Simulation summary

Fm-3m Ag(100) grown on Pnma BiCuS2(001) by r²SCAN+rVV10 => shortest interatomic distance across the interface 2.63 angstrom, interface dipole potential -0.357 eV
P63mc AlN(10-10) grown on I41/amd YPO4(110) by r²SCAN+rVV10 => work of interfacial separation 1.06 J m-2, shortest interatomic distance across the interface 1.86 angstrom, interface dipole potential -0.330 eV
P63/mmc Ti2AlC(0001) grown on Fd-3m ZnGa2O4(111) by r²SCAN+rVV10 => shortest interatomic distance across the interface 2.06 angstrom, interface dipole potential 2.84 eV
Pnma Ir3Si4(100) grown on Cmcm NbB(111) by r²SCAN+rVV10 => work of interfacial separation 4.23 J m-2, shortest interatomic distance across the interface 2.00 angstrom, contact potential difference Φ(Ir3Si4) − Φ(NbB) 0.634 eV
rock-salt TiN by r2SCAN => bulk modulus B0 298 GPa; vs expt.: bulk modulus = 318 GPa (rock-salt)
Fm-3m Ag(100)/Pm-3m BaSnO3(100) by r²SCAN+rVV10 with HSE06 band edges (remark: this method failed a lab check: a barrier's change between two metals on one substrate) => Ec − EF at the interface 0.0543 eV, EF − Ev at the interface 2.53 eV
Imm2 Cu2SnTe3(101) grown on P-3m1 CaMg2Bi2(0001) by r²SCAN+rVV10 (remark: this method failed a lab check: work of separation) => work of interfacial separation 0.686 J m-2
R-3m Bi(0001) grown on P63/mmc Os(0001) by r²SCAN+rVV10 => work of interfacial separation 1.66 J m-2, shortest interatomic distance across the interface 2.85 angstrom, contact potential difference Φ(Bi) − Φ(Os) -1.08 eV
Fm-3m Cu(110) on I-42d CdSnP2(110), fit 2 by r²SCAN+rVV10 => shortest interatomic distance across the interface 2.22 angstrom, interface dipole potential -0.229 eV
Fm-3m Pt(100) grown on P212121 BaSiO3(001) by r²SCAN+rVV10 (remark: this method failed a lab check: work of separation) => work of interfacial separation 1.08 J m-2
Cmc21 Mg2PN3(100) on F-43m AlSb(110) by r²SCAN+rVV10 => work of interfacial separation 0.620 J m-2, shortest interatomic distance across the interface 1.91 angstrom, interface dipole potential -2.18 eV
MoTe2/PtSeTe van der Waals heterostructure by HSE06 with r²SCAN's spin-orbit shift => computed Eg(PtSeTe) 1.13 eV, computed Eg(MoTe2) 1.37 eV
ErSb on BeTe(110) by r²SCAN with HSE06 band edges (remark: this method failed a lab check: a barrier's change between two contacts on one III–V crystal; this method failed a lab check: a barrier's change between two nitrides or other such compounds on Si or Ge; 4f levels left out) => Ec − EF at the interface 2.08 eV, EF − Ev at the interface 0.329 eV
P-3m1 SrZn2P2(0001) grown on Pnma La2TiO5(001) by r²SCAN+rVV10 => work of interfacial separation 0.941 J m-2, shortest interatomic distance across the interface 1.91 angstrom, interface dipole potential 1.85 eV
Ibam SiSe2(010) on a Pm-3m KMnF3(100) substrate by r²SCAN+rVV10 with HSE06 band edges => valence band offset ΔEv (positive if lower in KMnF3) -1.09 eV, conduction band offset ΔEc (positive if lower in KMnF3) -3.51 eV
GaAs/In0.25Al0.75As on GaAs(001) by HSE06 + spin-orbit coupling => conduction band offset ΔEc (positive if lower in GaAs) 0.174 eV, valence band offset ΔEv (positive if lower in In0.25Al0.75As) 0.312 eV, computed Eg(GaAs) 1.30 eV, computed Eg(In0.25Al0.75As) 1.79 eV
P4/mmm NbIr(110) grown on F-43m InP(110) by r²SCAN+rVV10 => shortest interatomic distance across the interface 2.47 angstrom, interface dipole potential 0.108 eV
Fm-3m YN(100) grown on R-3c InF3(10-14) by r²SCAN+rVV10 => work of interfacial separation 1.47 J m-2, shortest interatomic distance across the interface 2.19 angstrom, interface dipole potential -2.58 eV
junction between LaInO3 and SrHfO3 (substrate: BaSn0.5Ti0.5O3(001)) by a dielectric-dependent hybrid + spin-orbit coupling (remark: this method failed a lab check: barrier for electrons) => conduction band offset ΔEc (positive if lower in LaInO3) 0.879 eV
Al6Ga2Co (No. 189) by r2SCAN => net spin moment 0.00 μ_B/atom
P-6m2 WN(10-10)/Pnma Sb2Se3(100) by r²SCAN+rVV10 with HSE06 band edges (remark: this method failed a lab check: a barrier's change between two metals on one substrate) => Ec − EF at the interface 0.568 eV, EF − Ev at the interface 0.773 eV
I-42m Cu2ZnGeSe4(001) on Cmcm InVO4(011) by r²SCAN+rVV10 with HSE06 band edges => valence band offset ΔEv (positive if lower in InVO4) 3.43 eV, conduction band offset ΔEc (positive if lower in InVO4) -0.422 eV
P6/mmm TaB2(10-11) grown on F-43m ZnS(110) by r²SCAN+rVV10 => shortest interatomic distance across the interface 1.91 angstrom, interface dipole potential -0.0631 eV
P63/mmc Zr(0001)/I4/mcm KN3(101), lattice match 2 by r²SCAN+rVV10 with HSE06 band edges (remark: this method failed a lab check: a barrier's change between two metals on one substrate) => Ec − EF at the interface 1.22 eV, EF − Ev at the interface 4.30 eV
Pm-3m ZrIr3(111)/Fdd2 PtF4(010), lattice match 2 by r²SCAN+rVV10 with HSE06 band edges (remark: this method failed a lab check: a barrier's change between two metals on one substrate) => Ec − EF at the interface 0.539 eV, EF − Ev at the interface 2.76 eV
Fd-3m ScNi2(100) grown on R-3m CdCN2(01-12) by r²SCAN+rVV10 (remark: this method failed a lab check: work of separation) => work of interfacial separation 1.78 J m-2
ScO2 (No. 12) by r2SCAN => net spin moment 0.00 μ_B/atom
monolayer WSe2 on Sn(100) by r²SCAN+rVV10 => unrelaxed work of adhesion 0.388 J m-2, interfacial spacing 3.41 angstrom, contact work function 4.24 eV, ΔE_vac on adding the sheet 0.124 eV
P213 OsSi(110) grown on F-43m GaAs(110) by r²SCAN+rVV10 => work of interfacial separation 1.88 J m-2, shortest interatomic distance across the interface 2.27 angstrom, interface dipole potential 0.794 eV
P42/mnm TaO2(110) grown on P63/mmc Li3P(0001), lattice match 3 by r²SCAN+rVV10 (remark: this method failed a lab check: work of separation) => work of interfacial separation 1.16 J m-2
R32 Ni3Se2(10-11) on P6/mmm TaB2(10-11) by r²SCAN+rVV10 => work of interfacial separation 1.67 J m-2, shortest interatomic distance across the interface 1.98 angstrom, contact potential difference Φ(Ni3Se2) − Φ(TaB2) 0.126 eV
CsSO3F (No. 14) by r²SCAN+rVV10 => theoretical density 3.60 g cm⁻³, E_hull (compound itself excluded from the hull) -114 meV atom⁻¹, cohesive energy of the solid 4.26 eV/atom